Simulation summary

According to DD-PBE0 on HSE06 geometries, a Ni interstitial (Ni_i) in α-Al2O3 (charge +3, spin 1/2, about Ci symmetry, nucleus: Ni with 6 O at 1.85 to 1.98 Å and 2 Al at 2.27 to 2.28 Å, part of the defect and with the most spin) (remark: transition-metal guests' couplings missed their lab check; much of the isotropic part may be the PAW potential's error; the orbital term is left out, and may be large) has an isotropic ⁶¹Ni hyperfine coupling a of 62.1 MHz.
According to HSE06, a substitutional Ni atom (Ni_C) in diamond (C) (charge 0, spin 1, about C3v symmetry, nucleus: Ni with 4 C at 1.76 to 1.77 Å, part of the defect and with the most spin) (remark: transition-metal guests' couplings missed their lab check; much of the isotropic part may be the PAW potential's error; the orbital term is left out, and may be large) has an isotropic ⁶¹Ni hyperfine coupling a of 19.9 MHz.